Computed values

At the GGA-PBEsol level, ordered PdGe$_{0.375}$Si$_{0.625}$ (Cm) shows a ⟨d⟩ from the Pd site to its 10 NNs of 2.677 Å.
At the r²SCAN level, NiPdPt$_2$Si$_4$ (Pm) shows a ⟨d⟩ from the Pd site to its 10 NNs of 2.634 Å.